Crystal & Symmetry & System & Theory & a-axis lattice constant [Å] & Lattice parameter b [Å] & Unit cell dimension c [Å] & Density [g/cm3] & ⟨d_NN⟩ [Å] & Shortest bond length from In to its first coordination sphere [Å] \\
\hline
AlIn2GaN2As2 & P2 & +0.8% uniaxial strain along [010] & DFT-PBE & 5.293 & 5.393 & 5.382 & 5.451 & 2.184 & 2.324 \\